Calculated properties

[r2SCAN] alpha-quartz SiO2, complex of a missing silicon atom and fluorine incorporated on the oxygen sublattice, most stable configuration of each charge state (remark: not checked against measurements): relaxation volume in charge state 0 = -1.3 Å^3
[CCSD(T)//ωB97X-D3(BJ)] gas-phase ion-pair formation e⁻ + GaMeBr2 → GaMeBr⁺ + Br⁻ + e⁻ (remark: not checked against measurements): thermochemical threshold at 0 K = 7.41 eV
[B2GP-PLYP-D3(BJ)//ωB97X-D3(BJ)] the gas-phase dissociative electron attachment e⁻ + SiMe(NMe2)2 → SiMe(NMe2) + NMe2⁻ (remark: not checked against measurements): thermochemical threshold at 0 K = 1.80 eV
[HSE06 (relaxed in HSE06)] O vacancy holding two H in amorphous In-Ga-Zn oxide (In:Ga:Zn = 1:3:2), averaged across sites (remark: a learned potential made the glass; not checked against measurements): minimum single-hop activation energy for 2 M–H → H2 (q = 0) = 1.41 eV, lowest single-step barrier from two metal-bound H atoms to one metal-bound H and a hydroxyl in charge state 0 = 1.48 eV
[r2SCAN] (101) symmetric tilt boundary about the [010] axis in β-phase Sn (remark: not checked against measurements): bulk W_sep on the GB planes = 0.88 J/m2
[r2SCAN] bcc Mo(110)/TiN(111)/bcc Mo(110) junction with 3 atomic layers of N-terminated rock-salt TiN, bottom layer first, 10, 9 and 10 surface cells matched in that order, strain at most 0.9%, close-packed rows parallel (remark: an idealized interface): areal Bader charge density of the bottom Mo = 9.5 e/nm², Bader charge per area on the TiN (positive = electron deficit) = -19.1 e/nm², Bader charge transfer per unit area, top Mo (positive when this Mo donates electrons) = 9.5 e/nm²
[r2SCAN] MgO in Fm-3m, Sn on Mg's site, charge +2: mean Bader charge per atom for 6 O atoms lying 2.1 Å from the defect center = -1.55 e, mean Bader charge per atom for 9 Mg atoms lying 3.1 Å from the defect center = 1.67 e
[PBE0-D3(BJ)/SMD//B3LYP-D4] reaction of aqueous HF with Si(GeH3)2F-H (a cluster model of SiGe) that breaks the Si-H bond, plus 3 explicit H2O, etchant conc. 1 M, proceeding associatively (remark: this method missed its lab check; the change with temperature is unreliable): log10 of the Eyring rate constant per bond (s⁻¹) at 80 °C and 1 M etchant = 2.9
[a mean-field microkinetic model on rev-vdW-DF2 (worse than guessing on published processes)] thermal ALD Ru on Ru(0001), pulse sequence Ru(PF3)5 → O3 → H2, doses: 10 Pa for 2 s then 100 Pa for 10 s then 100 Pa for 10 s, with 5 s purges (remark: this model missed its lab check; no growth of Ru; that may be false, as this functional puts deposition too far uphill): net areal density of Ru atoms added per cycle at 200 °C = 0.00 atoms/nm², net areal density of Ru atoms added per cycle at 300 °C = 0.00 atoms/nm², net areal density of Ru atoms added per cycle at 400 °C = 0.00 atoms/nm²
[r2SCAN] amorphous InGaZnO4 (a-InGaZnO4), O atom (bonded to 1 In, 1 Ga and 2 Zn; 3.55 Å from the defect) at interstitial H (charge -1; as H on metal; nearest metals Ga at 1.6 Å, Ga at 2.6 Å, In at 2.7 Å, Zn at 2.9 Å and Ga at 3.0 Å) (remark: not checked against measurements; a learned potential made the glass; usually not the lowest form at this charge; without the cell's charged background, about 0.2 eV higher per unit of positive charge; with the core hole its sign may differ): initial-state ΔBE(O 1s) vs. the O mean in the defect-free film = -0.23 eV, initial-state contribution to the O 1s binding energy shift, referenced to the same atom with no defect present = -0.17 eV
[rev-vdW-DF2] C2H5 adsorbed on the Cu(111) surface: shortest C–Cu bond length between adsorbate and surface = 2.10 Å, maximum C-H bond length within the adsorbate = 1.11 Å, d_C–C of the adsorbed species = 1.53 Å
[PBE0-D3(BJ)//ωB97X-D3(BJ)] gaseous CF3OO, name: trifluoromethylperoxyl radical (remark: this method's mean absolute error is over its lab check's limit): adiabatic electron affinity EA_ad = 2.21 eV
[HSE06 on r²SCAN geometries] amorphous multicomponent oxide with In, Ga and Zn cations in a mole ratio of 1:2:1, Ga atom (with a share of the trapped electrons; neighbours O at 1.89, 1.94 and 1.95 Å; nearest metal In at 2.81 Å; 1.81 Å from the defect) at an O vacancy holding one H (charge -1; as H on metal; the missing O was bonded to 1 In, 2 Ga and 1 Zn; nearest metals Ga at 1.8 Å, In at 2.0 Å, In at 2.2 Å, Zn at 2.5 Å and In at 3.2 Å) (remark: such values missed their lab check; a learned potential made the glass; the structure isn't a minimum in HSE06; metals trap two of the electrons, and in HSE06 such forms are almost never as stable as charge +1): ⁷¹Ga quadrupolar coupling constant C_Q = -18.8 MHz, asymmetry parameter of the nuclear quadrupole interaction = 0.55
[r2SCAN] amorphous In-Ga-Zn oxide (In:Ga:Zn = 3:1:2), O atom (bonded to 3 In and 1 Ga at 1.85 to 2.38 Å), defect-free, quenched sample 6 (remark: such values missed their lab check; a learned potential made the glass): ¹⁷O NMR quadrupolar coupling parameter C_Q = 2.96 MHz, asymmetry parameter of the nuclear quadrupole interaction = 0.88
[r2SCAN] Ir in Fm-3m, #225, free-standing [111] nanowire (d = 0.44 nm), 7-atom repeat unit, axial transport at 300 K (remark: not checked against measurements; magnetic here, unlike the bulk, perhaps spuriously; another spin state competes; gapped, so only thermal carriers conduct and the value is very unsure): ballistic Landauer conductance = 0.102 G₀, Sharvin conductance per unit cross section GSh/A = 0.0525 ×10¹⁵ S/m², area-normalized ballistic conductance relative to bulk = 0.0278, electrical conductivity normalized to the bulk value for the same constant relaxation time = 0.0038
[r²SCAN+rVV10] polar o-HfO2 (011) (bulk Pmn2_1, free-standing slab, 8 cation layers), 3.4 × 5.1 × 3.8 Å cell setting, bare surfaces identified by the as-cleaved polarization direction (remark: not checked against measurements; the film left that phase as it relaxed, and what it became depends on the search; the phase may yet survive in DFT; a lower form may have been missed): ECoN in cation layer 7 (numbered from the positive face of the polarization) = 6.7, ECoN in cation layer 8 (numbered from the positive face of the polarization) = 5.8